DFT results

| Formula | System | Method | Remark | Bulk-normalized polar displacement at the slab center (component along the bulk polarization) [%] | Magnitude of the cation off-centring relative to the anions, parallel to the surface, at the centre of the film [Å] | Polar displacement Δz (cation minus anion) in the central layers of the slab, toward the positive surface [Å] |
|---|---|---|---|---|---|---|
| unsupported (011) nanosheet comprising 8 cationic layers of orthorhombic Pca21-HfO₂ | c-axis polarization, 37 Å² cell, 4 H₂O added to each surface, 1 H⁺ relocated from the positively poled to the negatively poled surface | r2SCAN+rVV10 | not checked against measurements | 106 | 0.209 | 0.222 |